Formula; Case; Functional; Remark; Reaction energy for defect passivation using F2 molecules as source or sink of atoms, Fermi level at the middle of the amorphous InGaZnO4 band gap (exothermic negative) [eV]; ΔE of the reaction defect + HF → passivated defect + 1/2 H2 at EF = midgap of amorphous InGaZnO4 (ΔE < 0 exothermic) [eV]
W substituting for Ga, with F added, near the a-HfO2/a-InGaZnO4 interface; at a depth of 1.4 Å in amorphous InGaZnO4 from interface 1; r2SCAN; "one site in one model; includes a wider rearrangement of the stack; not checked against measurements"; -1.73; 1.09